First-principles data

red copper oxide (P42/nnm), P_O defect, under +0.8% of biaxial strain in the (001) plane, 1 in 8 | GGA-PBEsol | substitutional energy 2.40 eV